DFT results

1. FeNi4Pt3 [Immm], (010) slab, 3.7 Å film: HSE06 hybrid DFT (remark: doubtful: it includes the strain energy of another functional's geometry) surface energy 1.95 J/m2
2. bismuth oxyselenide (Bi2O2Se) [C2/c], (001) slab, 5.7 Å film: HISS (remark: doubtful: it includes the strain energy of another functional's geometry) surface energy 0.30 J/m2
3. Ag2CdSiTe4 [I-42m], (100) surface, 12.5 Å film: MS-PBEl (remark: doubtful: it includes the strain energy of another functional's geometry) surface energy 0.34 J/m2
4. AgAl4Ge2La [R-3m], (10-10) slab, 3.7 Å film: PET-OMat-S (machine-learned potential) surface energy 0.99 J/m2
5. uranium oxysulphide (UOS) [P4/nmm], (100) slab, 7.5 Å film: DFT (PBEsol) surface energy 1.01 J/m2
6. Br2HK [I4/mcm], (100) slab, 10.9 Å film: r2SCAN meta-GGA surface energy 0.14 J/m2
7. AlAsSeZn [R3m], (11-20) slab, 4.0 Å film: HSE12s (remark: doubtful: it includes the strain energy of another functional's geometry) surface energy 0.49 J/m2
8. Au13Cu2 [P-1], (110) slab, 7.9 Å film: MACE-MPA-0 (machine-learned potential) surface energy 0.89 J/m2
9. MoV3 [Fm-3m], (110) slab, 4.2 Å film: r2SCAN meta-GGA surface energy 2.80 J/m2
10. AuInSc [P6_3/mmc], (11-20) slab, 9.5 Å film: HSE06 hybrid DFT (remark: doubtful: it includes the strain energy of another functional's geometry) surface energy 1.15 J/m2
11. AgBiNi3Sn2 [Cm], (010) slab, 10.4 Å film: DFT-LDA (remark: doubtful: it includes the strain energy of another functional's geometry) surface energy 1.17 J/m2
12. TiSiO4 [P-421m], (001) surface, 11.4 Å film: DFT (PBEsol) surface energy 2.19 J/m2
13. BiBr5Sr4 [C2/m], (100) slab, 9.2 Å film: PET-OMat-S (machine-learned potential) surface energy 0.12 J/m2
14. GaGeN2Ti4 [P-6m2], (11-20) slab, 4.5 Å film: DFT (PBEsol) surface energy 2.24 J/m2
15. ordered Cd0.75Zn0.25S0.75Te0.25 [P3m1], (11-20) slab, 8.3 Å film: HSE06 hybrid DFT surface energy 0.18 J/m2
16. HfNbTa [P3m1], (11-20) slab, 4.7 Å film: r2SCAN meta-GGA surface energy 2.13 J/m2